DFT results

Within SG4, ScAuTe2 (#166) is found to have a formation enthalpy of -0.53 eV per atom.
Within SCAN, Ta2Nb2VN5 (#187) (biaxially strained by +3% in the (0001) plane) is found to have an average DOS within approximately ±0.2 eV of the Fermi level of 0.096 states/eV per atom.